DFT results

1. ordered Sc$_{0.5}$In$_{0.5}$N (space group R$\bar{3}$m): PET-OMAD-S+D3(BJ) (machine-learned potential) incompressibility 198 GPa
2. K$_{2}$TaNbO$_{6}$ (space group P4/mmm): SevenNet-0 (machine-learned potential) formation energy -2.59 eV/atom